{"compound": "Hf2Sn2O", "space_group": "P4/mmm, No. 123", "method": "BEEF-vdW", "remark": "without LO-TO splitting", "maximum zone-center phonon frequency (no LO-TO splitting) [cm⁻¹]": 464}
{"compound": "ScBiSe3", "space_group": "P21/m, No. 11", "method": "HSE06", "remark": "without LO-TO splitting", "maximum zone-center phonon frequency (no LO-TO splitting) [cm⁻¹]": 283}